crystal; symmetry; system; measured; functional; remark; result
rock-salt MnO; Fm-3m; -; ordered moment 5 μB (for Mn, neutron diffraction); LDA (VWN); not the ground state; "density of states within about 0.2 eV of the Fermi level 0.540 states/eV per atom; mean Fermi velocity 3.858 10⁵ m/s; spin polarisation near the Fermi level 34.03 %; largest spin moment on one atom 4.149 μB"
tantalum diselenide (TaSe₂); -; free-standing 2D crystal, -1% equibiaxial in-plane strain; -; PBE+SOC; -; density of states within about 0.2 eV of the Fermi level 0.727 states/eV per atom
fluorite-type Al₂Pt; -; -; -; DFT-PBEsol; -; "density of states within about 0.2 eV of the Fermi level 0.394 states/eV per atom; mean Fermi velocity 9.947 10⁵ m/s; shear modulus (Hill average) 41.17 GPa; Young's modulus (Hill average) 112.4 GPa; elastic constant C11 184.8 GPa; elastic constant C12 115.3 GPa"
Zn₃TlPAs₂; P6̄m2; -; -; TPSS; -; density of states within about 0.2 eV of the Fermi level 0.453 states/eV per atom
CaMn2SbBi; P3m1; -; -; optB88-vdW; doubtful; density of states within about 0.2 eV of the Fermi level 0.320 states/eV per atom
NiPd₅Br₂; -; free-standing 2D crystal; -; DFT-PBEsol; -; "density of states within about 0.2 eV of the Fermi level 1.671 states/eV per atom; spin polarisation near the Fermi level -53.36 %; largest spin moment on one atom 1.164 μB"
Ti₃Nb₂N₅; R3̄m; -1.2% equibiaxial strain in (101̄0); -; PW91; -; density of states within about 0.2 eV of the Fermi level 0.398 states/eV per atom
VMn; Pm3̄m; +5.4% shear deformation between [001] and [110]; -; AM05; doubtful; density of states within about 0.2 eV of the Fermi level 0.370 states/eV per atom
B2 YRh; Pm3̄m; ε_[001] = -2.25%, uniaxial; -; DFT (r2SCAN); -; density of states within about 0.2 eV of the Fermi level 0.460 states/eV per atom
Au₃CuSn₄; P2/m; -2.4% (010) biaxial strain, out-of-plane dimension fixed; -; DFT-PBE; -; "density of states within about 0.2 eV of the Fermi level 0.333 states/eV per atom; energy relative to the unstrained cell 15.63 meV/atom; mean in-plane stress, positive in tension -4.690 GPa"
Pt₂ZnAg; P4/mmm; -; -; DFT-PBE; -; "density of states within about 0.2 eV of the Fermi level 0.485 states/eV per atom; shear modulus (Hill average) 57.97 GPa; Young's modulus (Hill average) 156.3 GPa; elastic constant C11 215.3 GPa; elastic constant C12 137.9 GPa; elastic constant C13 157.4 GPa"
AgAuSn₆Bi₂; C2; -; -; AM05; -; density of states within about 0.2 eV of the Fermi level 0.468 states/eV per atom
B2 ScCu; Pm3̄m; -; -; DFT-PBEsol; -; "density of states within about 0.2 eV of the Fermi level 0.670 states/eV per atom; mean Fermi velocity 4.944 10⁵ m/s; shear modulus (Hill average) 43.62 GPa; Young's modulus (Hill average) 114.1 GPa; elastic constant C11 142.2 GPa; elastic constant C12 77.06 GPa"
hcp Co; P63/mmc; -; ordered moment 1.72 μB (for Co, 0 K, neutron diffraction); revTPSS; -; "density of states within about 0.2 eV of the Fermi level 0.824 states/eV per atom; mean Fermi velocity 3.835 10⁵ m/s; spin polarisation near the Fermi level -65.14 %; largest spin moment on one atom 1.599 μB"
Sn₂Si₃C₅; R3m; at the lattice parameters of Ge₂Si₃C₅; -; DFT-PBEsol; -; density of states within about 0.2 eV of the Fermi level 0.116 states/eV per atom
VTaC₂; P6̄m2; -; -; MS2; -; "density of states within about 0.2 eV of the Fermi level 0.452 states/eV per atom; mean Fermi velocity 4.011 10⁵ m/s"
RbLaBi; I4/mmm; at the lattice parameters of KLaBi; -; DFT-PBE; -; density of states within about 0.2 eV of the Fermi level 0.621 states/eV per atom
TaVTe₈; P422; -; -; DFT-PBE; -; "density of states within about 0.2 eV of the Fermi level 0.310 states/eV per atom; spin polarisation near the Fermi level 1.99 %; largest spin moment on one atom 0.647 μB"
Pd₂GeSi; P4mm; +0.75% shear deformation between [110] and [001]; -; DFT-PBE; -; "density of states within about 0.2 eV of the Fermi level 0.252 states/eV per atom; mean Fermi velocity 7.343 10⁵ m/s; energy relative to the unstrained cell 0.165 meV/atom; shear stress 0.459 GPa"
CaFe₂HfO₆; R32; -; -; DFT-PBE; -; "density of states within about 0.2 eV of the Fermi level 0.487 states/eV per atom; spin polarisation near the Fermi level -78.54 %; largest spin moment on one atom 2.657 μB"
HfMo3N4; C2/m; -; -; DFT (LDA); -; density of states within about 0.2 eV of the Fermi level 0.377 states/eV per atom
Pt₃NiGe₂Si₂; Pm; -; -; WC; -; density of states within about 0.2 eV of the Fermi level 0.282 states/eV per atom
copper(II) chloride (CuCl₂); -; free-standing 2D crystal, +1% equibiaxial in-plane strain; -; DFT (r2SCAN); -; "density of states within about 0.2 eV of the Fermi level 1.135 states/eV per atom; largest spin moment on one atom 0.000 μB"
Ta₃NbRu₄; Pmmm; at a pressure of 6 GPa; -; DFT (r2SCAN); -; density of states within about 0.2 eV of the Fermi level 0.781 states/eV per atom